DFT results

| Formula | System | Theory | Remark | Result |
|---|---|---|---|---|
| gaseous Htriaz | name: 1,3-diisopropyltriazene | ωB97M-V//ωB97X-D3(BJ) | not checked against measurements; the ion is at best metastable | adiabatic ionization potential with rearrangement of the cation 7.41 eV |
| gaseous ZrF4(OH2) | name: aquatetrafluorozirconium | PBE0-D3(BJ)//ωB97X-D3(BJ) | not checked against measurements; DFT may falsely share the charge between the ion's pieces | adiabatic ionisation potential (AIP) for forming the cation as weakly bound fragments 11.60 eV |
| gaseous NI3 | name: nitrogen triiodide | r2SCAN-D4//ωB97X-D3(BJ) | not checked against measurements | adiabatic ionisation energy 8.09 eV; E(neutral) − E(anion) with both at the neutral equilibrium geometry 2.37 eV; adiabatic electron affinity 3.05 eV; vertical electron detachment energy of the anion 2.90 eV |
| gaseous RhH2Cl | name: chlorodihydridorhodium | r2SCAN-D4//ωB97X-D3(BJ) | not checked against measurements; a species has a lower, rearranged form; a ground state's spin is unsure | adiabatic ionization potential with rearrangement of the cation 9.24 eV |
| gaseous BiH2 | name: bismuth dihydride | r2SCAN-D4//ωB97X-D3(BJ) | - | adiabatic ionisation energy 8.37 eV |
| gaseous AsH2(OiPr) | name: isopropoxyarsine | ωB97M-V//ωB97X-D3(BJ) | not checked against measurements; the ion is at best metastable | adiabatic ionisation energy 8.89 eV; adiabatic electron affinity -0.32 eV; vertical electron detachment energy of the anion 1.04 eV |
| gaseous Co(CO)4 | name: tetracarbonylcobalt | PBE0-D3(BJ)//ωB97X-D3(BJ) | a ground state's spin is unsure | adiabatic ionisation energy 7.42 eV |
| gaseous IrCl | name: iridium monochloride | ωB97M-V//ωB97X-D3(BJ) | not checked against measurements | adiabatic ionisation energy 9.02 eV |